Calculated properties

When LaO6Sr2Ta [Pc] is calculated with DFT (r2SCAN), the ρ is 6.55 g cm⁻³, the E_compound − E_competing phases is 1 meV per atom and the atomisation energy per atom is 6.63 eV/atom.
We ran DFT (r2SCAN) on Fe2NNi2 [P4/mmm] and found that its ρ is 7.68 g cm⁻³, its E_compound − E_competing phases is 75 meV per atom, its atomisation energy per atom is 4.73 eV/atom and its total DOS at the Fermi energy is 0.58 per eV per atom.
We ran DFT (r2SCAN) on kesterite-type Cu2S4SiZn and found that its ρ is 4.04 g cm⁻³, its E_compound − E_competing phases is -18 meV per atom and its atomisation energy per atom is 3.90 eV/atom. As measured, Cu2S4SiZn (α, orthorhombic) has a density of 3.94 g/cm³ (experimental density).
When Ba2MgSe3 [Pnma] is calculated with r²SCAN+rVV10, the ρ is 4.85 g cm⁻³, the E_compound − E_competing phases is -8 meV per atom and the atomisation energy per atom is 4.49 eV/atom.
We ran DFT (r2SCAN) on ordered In0.5Ga0.5As [P-42c] and found that its ρ is 5.45 g cm⁻³, its E_compound − E_competing phases is 17 meV per atom and its atomisation energy per atom is 3.14 eV/atom.
When CsS3Sc2 [P-3m1] is calculated with DFT-PBEsol, the ρ is 4.03 g cm⁻³, the E_compound − E_competing phases is 6 meV per atom and the total DOS at the Fermi energy is 0.29 per eV per atom.
We ran DFT (r2SCAN) on Au2MgPd [P4/mmm] and found that its ρ is 13.33 g cm⁻³, its E_compound − E_competing phases is -30 meV per atom, its atomisation energy per atom is 3.68 eV/atom and its total DOS at the Fermi energy is 0.19 per eV per atom.
We ran DFT (r2SCAN) on LuSc(BO3)2 [R-3] and found that its ρ is 5.28 g cm⁻³, its E_compound − E_competing phases is 4 meV per atom and its atomisation energy per atom is 7.08 eV/atom.
We ran DFT (r2SCAN) on F6Hg2Mg2O [Fd-3m] and found that its ρ is 7.03 g cm⁻³, its E_compound − E_competing phases is -38 meV per atom and its atomisation energy per atom is 3.79 eV/atom.
When KPaAs2 [R-3m] is calculated with r²SCAN+rVV10, the ρ is 5.92 g cm⁻³, the E_compound − E_competing phases is -73 meV per atom and the atomisation energy per atom is 4.47 eV/atom.
We ran DFT (r2SCAN) on Ba2NaS4SiSr2 [P2] and found that its ρ is 3.52 g cm⁻³ and its atomisation energy per atom is 4.44 eV/atom.
We ran DFT (r2SCAN) on B2O4Sn [Ama2] and found that its ρ is 5.01 g cm⁻³, its E_compound − E_competing phases is 134 meV per atom and its atomisation energy per atom is 5.96 eV/atom.
We ran DFT (r2SCAN) on Hf5O9S [P21/c] and found that its ρ is 10.20 g cm⁻³, its E_compound − E_competing phases is 36 meV per atom and its atomisation energy per atom is 7.59 eV/atom.
We ran DFT (r2SCAN) on HfLi2MgN4Zr [R3m] and found that its ρ is 6.34 g cm⁻³, its E_compound − E_competing phases is 13 meV per atom and its atomisation energy per atom is 5.47 eV/atom.
We ran r²SCAN+rVV10 on NiRuTe4 [P21/c] and found that its ρ is 8.30 g cm⁻³, its E_compound − E_competing phases is 45 meV per atom, its atomisation energy per atom is 3.89 eV/atom and its total DOS at the Fermi energy is 0.11 per eV per atom.
When Hg2GeO4 [Fddd] is calculated with DFT (r2SCAN), the ρ is 8.60 g cm⁻³, the E_compound − E_competing phases is 2 meV per atom and the atomisation energy per atom is 3.32 eV/atom.
When SiY [Pnma] is calculated with DFT (r2SCAN), the ρ is 4.47 g cm⁻³, the E_compound − E_competing phases is -78 meV per atom, the atomisation energy per atom is 5.30 eV/atom and the total DOS at the Fermi energy is 0.45 per eV per atom. In the lab, SiY (Cmcm) shows a density of 4.53 g/cm³ (X-ray).
We ran r²SCAN+rVV10 on Be2MgP2 [P-3m1] and found that its ρ is 2.44 g cm⁻³, its E_compound − E_competing phases is -89 meV per atom and its atomisation energy per atom is 3.92 eV/atom.
We ran DFT (r2SCAN) on V9S16 [Pm] and found that its ρ is 3.59 g cm⁻³, its E_compound − E_competing phases is 72 meV per atom and its atomisation energy per atom is 4.63 eV/atom.
When Ag3AsHgO4Te [P213] is calculated with DFT (r2SCAN), the ρ is 7.70 g cm⁻³ and the E_compound − E_competing phases is 52 meV per atom.
We ran r²SCAN+rVV10 on CdO7Rb2Zn5 [Pmn21] and found that its ρ is 5.80 g cm⁻³, its E_compound − E_competing phases is 25 meV per atom and its atomisation energy per atom is 3.65 eV/atom.
When NaTaTe2 [P21/m] is calculated with r²SCAN+rVV10, the ρ is 7.65 g cm⁻³, the E_compound − E_competing phases is 45 meV per atom, the atomisation energy per atom is 4.25 eV/atom and the total DOS at the Fermi energy is 0.22 per eV per atom.
When BiCs4NbO3Rb [Cmc21] is calculated with r²SCAN+rVV10, the ρ is 4.12 g cm⁻³, the E_compound − E_competing phases is 91 meV per atom, the atomisation energy per atom is 3.75 eV/atom and the total DOS at the Fermi energy is 0.14 per eV per atom.
We ran DFT (r2SCAN) on Cs3Rh2Se4 [C2/c] and found that its ρ is 5.08 g cm⁻³, its E_compound − E_competing phases is 56 meV per atom and its atomisation energy per atom is 3.41 eV/atom.